DFT results

MoCp(CO) adsorbed on Mo(321) was studied in rev-vdW-DF2, where its shortest bond between an Mo atom of the adsorbate and an Mo atom of the surface equals 2.66 angstrom, its smallest bond length between C of the adsorbate and Mo of the surface equals 2.18 angstrom, its smallest bond length between O of the adsorbate and Mo of the surface equals 2.16 angstrom, its maximum Mo-C bond length within the adsorbate equals 2.38 angstrom, its maximum C-C bond length within the adsorbate equals 1.43 angstrom and its d_C–O of the adsorbed species equals 1.42 angstrom.